| compound | case | method | remark | result |
|---|---|---|---|---|
| amorphous Al2O3 with an amorphous HfO2 overlayer | O vacancy with added H (charge -1; 0.3 Å into the amorphous HfO2 from the interface; nearest its centre are H at 0.0 Å, Al at 1.6 Å and Hf at 2.0 Å) in a stack | PBEsol on HSE06 geometries | atoms' shifts narrowly missed their lab check; one small model of the interface; includes a wider rearrangement of the stack | mean initial-state O 1s core-level shift (CLS) in binding energy due to the defect for 2 atoms at 2.7 Å from its centre -0.10 eV; defect-induced initial-state O 1s core-level shift for one atom 3.0 Å from the defect center 0.11 eV; defect-induced initial-state O 1s core-level shift for one atom 3.1 Å from the defect center -0.24 eV; defect-induced initial-state O 1s core-level shift for one atom 3.2 Å from the defect center -0.23 eV; defect-induced initial-state Hf 4f core-level shift for one atom 3.3 Å from the defect center -0.08 eV; defect-induced initial-state Al 2p core-level shift for one atom 3.3 Å from the defect center -0.18 eV |
| m-phase HfO2(001) on an amorphous SiO2 layer | O vacancy (charge 0; 3.4 Å into the monoclinic HfO2 from the interface; nearest its centre are Hf at 1.9 Å, Hf at 2.0 Å and Hf at 2.1 Å) in a stack | PBEsol on HSE06 geometries | atoms' shifts narrowly missed their lab check; one small model of the interface | defect-induced initial-state O 1s core-level shift for one atom 3.5 Å from the defect center -0.02 eV; defect-induced initial-state Hf 4f core-level shift for one atom 3.6 Å from the defect center 0.03 eV |
| SiO2/relaxed Si0.75Ge0.25(001) | Ge dangling bond (backed by two Si and one Ge) (charge 0; spin moment 1 μB; 1.4 Å into the Si0.75Ge0.25 from the interface; nearest its centre are Ge at 0.0 Å, Si at 2.4 Å and Si at 2.4 Å) in a stack | PBEsol on HSE06 geometries | atoms' shifts narrowly missed their lab check; one small model of the interface; the alloy is an ordered stand-in | defect-induced initial-state O 1s core-level shift for one atom 3.4 Å from the defect center 0.00 eV; defect-induced initial-state Si 2p core-level shift for one atom 3.4 Å from the defect center 0.05 eV; defect-induced initial-state Si 2p core-level shift for one atom 3.5 Å from the defect center 0.07 eV; defect-induced initial-state O 1s core-level shift for one atom 3.6 Å from the defect center -0.01 eV; defect-induced initial-state Si 2p core-level shift for one atom 3.7 Å from the defect center 0.00 eV; defect-induced initial-state Si 2p core-level shift for one atom 3.8 Å from the defect center 0.01 eV |
| amorphous In3GaZn2O8 with an amorphous HfO2 overlayer | interstitial O (charge 0; 1.0 Å into the amorphous HfO2 from the interface; nearest its centre are O at 0.0 Å, O at 1.4 Å and Zn at 2.1 Å) in a stack | PBEsol on HSE06 geometries | atoms' shifts narrowly missed their lab check; one small model of the interface | defect-induced initial-state O 1s core-level shift for one atom 1.4 Å from the defect center 1.95 eV; defect-induced initial-state Zn 2p core-level shift for one atom 2.1 Å from the defect center -0.17 eV; defect-induced initial-state Hf 4f core-level shift for one atom 2.2 Å from the defect center 0.08 eV; defect-induced initial-state O 1s core-level shift for one atom 2.8 Å from the defect center -0.02 eV; defect-induced initial-state O 1s core-level shift for one atom 2.9 Å from the defect center -0.05 eV; defect-induced initial-state In 3d core-level shift for one atom 2.9 Å from the defect center -0.03 eV |
| amorphous Al2O3 on amorphous InGaZnO4 | O vacancy with added S (charge 0; 5.3 Å into the amorphous Al2O3 from the interface; nearest its centre are S at 0.0 Å, Al at 2.2 Å and Al at 2.3 Å) in a stack | PBEsol on HSE06 geometries | atoms' shifts narrowly missed their lab check; one small model of the interface | defect-induced initial-state O 1s core-level shift for one atom 2.9 Å from the defect center -0.03 eV; defect-induced initial-state O 1s binding-energy shift for one atom 3.0 Å from the defect center (lower-valued of 2 site types at that distance) -0.12 eV; change in O 1s binding energy on introducing the defect (initial-state model, single atom, higher in value of 2 kinds of site 3.0 Å from the defect centre) 0.29 eV; defect-induced initial-state O 1s binding-energy shift averaged over 2 atoms 3.1 Å from the defect center (lower-valued of 2 site types at that distance) 0.04 eV; change in O 1s binding energy on introducing the defect (initial-state model, single atom, higher in value of 2 kinds of site 3.1 Å from the defect centre) 0.29 eV; defect-induced initial-state Al 2p core-level shift for one atom 3.2 Å from the defect center 0.17 eV |
| orthorhombic Hf0.5Zr0.5O2 thin film between (111)-oriented TiN electrodes | Si on Zr's site (2.1 Å into the orthorhombic Hf0.5Zr0.5O2 from the electrode's outer plane that the polarization points towards; nearest its centre are Si at 0.0 Å, O at 1.8 Å and Ti at 2.6 Å) in a stack | PBEsol on r2SCAN geometries | atoms' shifts narrowly missed their lab check; one small model of the interface; includes a wider rearrangement of the stack; atoms move off their sites; the stack's own moments are left out | defect-induced initial-state O 1s binding-energy shift for one atom 3.0 Å from the defect center (lower-valued of 2 site types at that distance) -0.45 eV; change in O 1s binding energy on introducing the defect (initial-state model, single atom, higher in value of 2 kinds of site 3.0 Å from the defect centre) -0.04 eV; defect-induced initial-state Hf 4f core-level shift for one atom 3.0 Å from the defect center -0.48 eV; defect-induced initial-state O 1s core-level shift for one atom 3.2 Å from the defect center -0.32 eV; defect-induced initial-state Ti 2p core-level shift for one atom 3.3 Å from the defect center 0.41 eV; defect-induced initial-state O 1s core-level shift for one atom 3.3 Å from the defect center 0.08 eV |
| amorphous InGaZn4O7 with an amorphous Al2O3 overlayer | O vacancy with added H (charge +3; 2.6 Å into the amorphous Al2O3 from the interface; nearest its centre are H at 0.0 Å, O at 1.0 Å and O at 1.7 Å) in a stack | PBEsol on HSE06 geometries | atoms' shifts narrowly missed their lab check; one small model of the interface; includes a wider rearrangement of the stack; atoms move off their sites; the passivant doesn't stay bonded at the defect | defect-induced initial-state O 1s core-level shift for one atom 2.8 Å from the defect center 0.53 eV; defect-induced initial-state Al 2p binding-energy shift for one atom 2.8 Å from the defect center (lower-valued of 2 site types at that distance) 0.43 eV; change in Al 2p binding energy on introducing the defect (initial-state model, single atom, higher in value of 2 kinds of site 2.8 Å from the defect centre) 0.53 eV; mean initial-state O 1s core-level shift (CLS) in binding energy due to the defect for 2 atoms at 3.0 Å from its centre 0.51 eV; defect-induced initial-state Al 2p core-level shift for one atom 3.1 Å from the defect center 0.91 eV; defect-induced initial-state O 1s binding-energy shift for one atom 3.1 Å from the defect center (lower-valued of 2 site types at that distance) 0.76 eV |
| Ti3AlC(001)–amorphous HfO2–Ti3AlC(001) junction | C on O's site (0.4 Å outside the electrode's outer plane; nearest its centre are C at 0.0 Å, Ti at 2.1 Å and Al at 2.1 Å) in a stack | PBEsol on r2SCAN geometries | atoms' shifts narrowly missed their lab check; one small model of the interface; includes a wider rearrangement of the stack; atoms move off their sites; the stack's own moments are left out | defect-induced initial-state O 1s binding-energy shift for one atom 2.8 Å from the defect center (lower-valued of 2 site types at that distance) -0.33 eV; change in O 1s binding energy on introducing the defect (initial-state model, single atom, higher in value of 2 kinds of site 2.8 Å from the defect centre) -0.22 eV; defect-induced initial-state C 1s core-level shift for one atom 3.1 Å from the defect center 0.05 eV; defect-induced initial-state C 1s core-level shift for one atom 3.2 Å from the defect center 0.06 eV; defect-induced initial-state O 1s binding-energy shift for one atom 3.7 Å from the defect center (lower-valued of 2 site types at that distance) 0.25 eV; change in O 1s binding energy on introducing the defect (initial-state model, single atom, higher in value of 2 kinds of site 3.7 Å from the defect centre) 0.44 eV |